crystal  symmetry  theory  result
monoclinic CoSn2  C2/m  DFT (r2SCAN)  Co 3d contribution to N(EF) in states per eV per Co atom 0.65; Sn 5s contribution to N(EF) in states per eV per Sn atom 0.055; Sn 5p contribution to N(EF) in states per eV per Sn atom 0.20
monoclinic PdAg2Zn4  P2/m  DFT (r2SCAN)  Pd 4d contribution to N(EF) in states per eV per Pd atom 0.18; Ag 4d contribution to N(EF) in states per eV per Ag atom 0.048; Zn 3d contribution to N(EF) in states per eV per Zn atom 0.007
tetragonal LaAl4  I4/mmm  DFT (r2SCAN)  La 5d contribution to N(EF) in states per eV per La atom 0.83; La 4f contribution to N(EF) in states per eV per La atom 0.18; Al 3p contribution to N(EF) in states per eV per Al atom 0.23
rhombohedral Sr2NiPt  R3m  r²SCAN+rVV10  Sr 4d contribution to N(EF) in states per eV per Sr atom 0.33; Ni 3d contribution to N(EF) in states per eV per Ni atom 0.29; Pt 5d contribution to N(EF) in states per eV per Pt atom 0.12
DyCo2Ge2  I4/mmm  DFT (r2SCAN)  Dy 5d contribution to N(EF) in states per eV per Dy atom 0.48; Co 3d contribution to N(EF) in states per eV per Co atom 0.68; Ge 4s contribution to N(EF) in states per eV per Ge atom 0.025; Ge 4p contribution to N(EF) in states per eV per Ge atom 0.19
monoclinic Sc2Pt2InAl3  Cm  DFT (r2SCAN)  Sc 3d contribution to N(EF) in states per eV per Sc atom 0.68; Pt 5d contribution to N(EF) in states per eV per Pt atom 0.14; In 5s contribution to N(EF) in states per eV per In atom 0.019; In 5p contribution to N(EF) in states per eV per In atom 0.25; Al 3p contribution to N(EF) in states per eV per Al atom 0.24
CaSn3O(PO4)3  P21/m  DFT (r2SCAN)  Ca 3d contribution to N(EF) in states per eV per Ca atom 0.003; Sn 5s contribution to N(EF) in states per eV per Sn atom 0.16; Sn 5p contribution to N(EF) in states per eV per Sn atom 0.020; P 3p contribution to N(EF) in states per eV per P atom 0.005; O 2p contribution to N(EF) in states per eV per O atom 0.025
orthorhombic Sr2AgGa3  Fmmm  DFT (r2SCAN)  Sr 4d contribution to N(EF) in states per eV per Sr atom 0.38; Ag 4d contribution to N(EF) in states per eV per Ag atom 0.042; Ga 4s contribution to N(EF) in states per eV per Ga atom 0.024; Ga 4p contribution to N(EF) in states per eV per Ga atom 0.53
Ca2Pd5As2  P4/mmm  DFT (r2SCAN)  Ca 3d contribution to N(EF) in states per eV per Ca atom 0.18; Pd 4d contribution to N(EF) in states per eV per Pd atom 0.27; As 4s contribution to N(EF) in states per eV per As atom 0.021; As 4p contribution to N(EF) in states per eV per As atom 0.42
hexagonal NiGa2Al6  P-62m  DFT (r2SCAN)  Ni 3d contribution to N(EF) in states per eV per Ni atom 0.12; Ga 4s contribution to N(EF) in states per eV per Ga atom 0.019; Ga 4p contribution to N(EF) in states per eV per Ga atom 0.18; Al 3p contribution to N(EF) in states per eV per Al atom 0.13
rhombohedral K2Zn3AlF12  R-3m  DFT (r2SCAN)  Zn 3d contribution to N(EF) in states per eV per Zn atom 0.22; Al 3p contribution to N(EF) in states per eV per Al atom 0.00; F 2p contribution to N(EF) in states per eV per F atom 0.098
monoclinic Zr4TiTe8  C2/m  r²SCAN+rVV10  Zr 4d contribution to N(EF) in states per eV per Zr atom 0.79; Ti 3d contribution to N(EF) in states per eV per Ti atom 1.26; Te 5s contribution to N(EF) in states per eV per Te atom 0.005; Te 5p contribution to N(EF) in states per eV per Te atom 0.10
hexagonal ScZn3  P6_3/mmc  DFT (r2SCAN)  Sc 3d contribution to N(EF) in states per eV per Sc atom 1.04; Zn 3d contribution to N(EF) in states per eV per Zn atom 0.011
orthorhombic IrAl2  Pnma  DFT (r2SCAN)  Ir 5d contribution to N(EF) in states per eV per Ir atom 0.22; Al 3p contribution to N(EF) in states per eV per Al atom 0.17
orthorhombic La2CuGa3  Pmm2  DFT (r2SCAN)  La 5d contribution to N(EF) in states per eV per La atom 1.13; La 4f contribution to N(EF) in states per eV per La atom 0.089; Cu 3d contribution to N(EF) in states per eV per Cu atom 0.17; Ga 4s contribution to N(EF) in states per eV per Ga atom 0.017; Ga 4p contribution to N(EF) in states per eV per Ga atom 0.64
orthorhombic Sr2ZnAs  Amm2  r²SCAN+rVV10  Sr 4d contribution to N(EF) in states per eV per Sr atom 0.39; Zn 3d contribution to N(EF) in states per eV per Zn atom 0.004; As 4s contribution to N(EF) in states per eV per As atom 0.010; As 4p contribution to N(EF) in states per eV per As atom 0.047